compound	space group	system	functional	remark	result
sapphire (Al₂O₃)	-	yttrium-chlorine pair (YAl–ClO)	r2SCAN	-	E_bind (energy cost of separating the pair) for Cl_O⁺ + Y_Al⁺ ⇌ (Cl_O-Y_Al)²⁺ 0.26 eV; E_bind (energy cost of separating the pair) for Cl_O⁺ + Y_Al⁰ ⇌ (Cl_O-Y_Al)⁺ 0.50 eV
baddeleyite-type HfO₂	-	silicon-lutetium pair (SiHf–LuHf)	HSE06	the host may rearrange around Lu_Hf–Si_Hf(+1)	E_bind (energy cost of separating the pair) for Fermi level at the host's own trapped hole's level 0.48 eV
wurtzite ZnO	-	nitrogen-nitrogen pair (NO–NO)	HSE06	the host may rearrange around N_O–N_O(+3); the host may rearrange around N_O(+3)	E_bind (energy cost of separating the pair) for Fermi level at the valence band maximum 2.26 eV
zinc-blende AlAs	#216	vacancy-silicon pair (VAl–SiAl)	r2SCAN	Si_Al–v_Al can rearrange into a lower defect; v_Al can rearrange into a lower defect	E_bind (energy cost of separating the pair) for Si_Al⁺ + v_Al⁰ ⇌ (Si_Al-v_Al)⁺ 0.15 eV; E_bind (energy cost of separating the pair) for Si_Al⁺ + v_Al⁻ ⇌ (Si_Al-v_Al)⁰ 0.60 eV; E_bind (energy cost of separating the pair) for Si_Al⁺ + v_Al²⁻ ⇌ (Si_Al-v_Al)⁻ 0.85 eV; E_bind (energy cost of separating the pair) for Si_Al⁺ + v_Al³⁻ ⇌ (Si_Al-v_Al)²⁻ 1.12 eV
A-La₂O₃	-	oxygen-fluorine pair (Oᵢ–F_O)	r2SCAN	F_O–O_i(-1) has rearranged away from the named sites	E_bind (energy cost of separating the pair) for F_O⁺ + Oᵢ²⁻ ⇌ (F_O-Oᵢ)⁻ 1.28 eV
quartz (SiO₂)	#154	gallium-carbon pair (GaSi–CO)	r2SCAN	C_O–Ga_Si(+3) can rearrange into a lower defect; C_O–Ga_Si(+3) may not be converged; C_O–Ga_Si can rearrange into a lower defect; the host may rearrange around C_O–Ga_Si(+3)	E_bind (energy cost of separating the pair) for C_O²⁺ + Ga_Si⁺ ⇌ (C_O-Ga_Si)³⁺ 5.30 eV
ZrHfO₄	#7	silicon-magnesium pair (SiHf–MgHf), alloy with ordered site occupancy	HSE06	the host may rearrange around Mg_Hf–Si_Hf(0); the host may rearrange around Mg_Hf(0)	E_bind (energy cost of separating the pair) for neutral pair from neutral constituents 1.79 eV
bixbyite In₂O₃	-	germanium-carbon pair (GeIn–CO)	r2SCAN	the host may rearrange around C_O–Ge_In(+7); C_O–Ge_In(+7) may not be converged; C_O(+6) may not be converged	E_bind (energy cost of separating the pair) for C_O⁶⁺ + Ge_In⁺ ⇌ (C_O-Ge_In)⁷⁺ -1.46 eV